Simulation summary

When AlZr₄Ge [I422] is calculated with PBEsol (remark: without LO-TO splitting), the highest Γ-point phonon frequency is 326 cm⁻¹.
When Mg₂GeSiP₄ [I4̄] (with the lattice vectors of Mg₂SnSiP₄) is calculated with r²SCAN (remark: without LO-TO splitting), the highest Γ-point phonon frequency is 428 cm⁻¹.
We ran LDA on Bi₂Mg₂RbCs [P4mm] (remark: without LO-TO splitting) and found that its highest Γ-point phonon frequency is 253 cm⁻¹.
We ran PBEsol on Zr4CuZn [P4/mmm] (on the lattice of Ti4CuZn) (remark: without LO-TO splitting) and found that its highest Γ-point phonon frequency is 282 cm⁻¹.